Computed values

formula; space group; case; measured; method; remark; result
PdBiAs; P213; (001) surface, 9.5 Å film; -; r2SCAN+SOC; doubtful: it includes the strain energy of another functional's geometry; surface energy γ 0.6 J/m²
rhombohedral LiGaO2; R3m, rhombohedral; -; LiGaO2 (Pna21): band gap = 5.2 eV; GW (G₀W₀@HSE06); -; calculated Eg 3.6 eV
tetragonal Ti2WNi; P4/mmm, tetragonal; -; -; TM; -; "electronic density of states near the Fermi level (within about 0.2 eV) 0.921 states/eV per atom; Fermi-surface average of vF 3.250 10⁵ m/s"
rhombohedral Sc7NiI12; R-3, rhombohedral; -; -; HISS; doubtful; calculated width of the largest electronic gap close to EF 1.595 eV